SevenNet-0 (machine-learned potential) predicts that ScZr$_3$Cu$_4$ [P4/mmm] has a ΔH$_f$ of -0.15 eV/atom.
r2SCAN+rVV10 predicts that dicalcium manganate(010) surface [Pbam] (13.9 Å thin film) (remark: doubtful: it includes the strain energy of another functional's geometry) has a surface energy γ of 1.97 J/m².
HSE06 predicts that the point defect Cd$_{Hg}$ in AgHg$_2$InTe$_4$ [I$\bar{4}$2m] (1-in-8 replacement) has a theoretical maximum gap around the Fermi energy of 0.531 eV and a theoretical HOMO-LUMO gap of 0.531 eV.
PBEsol+U gives the (11-20) surface of PdNiF6 [R-3] (7.4 Å film) a largest single-site spin moment (m$_{max}$) of 1.776 Bohr magnetons.
PBEsol+DMFT gives the point defect Sb$_{Cr}$ in α-chromium (1-in-32 replacement) a maximum dynamically screened moment of a d shell in the paramagnetic state of 0.148 Bohr magnetons and a largest instantaneous d-electron local moment of 1.957 Bohr magnetons.
PBEsol gives Ti$_4$Nb$_3$(101) surface [I4/mmm] (9.7 Å thin film) a workfunction of 3.67 eV.
PBEsol predicts that BaAlAs$_2$O$_8$ [P$\bar{3}$m1] has a theoretical energy band gap of 0.00 eV.
optB88-vdW predicts that the point defect In$_{Au}$ in Pd$_2$Au$_2$Bi [P4/mbm] (1-in-12 replacement) has an electronic density of states near the Fermi level (within about 0.4 eV) of 0.412 states/eV per atom.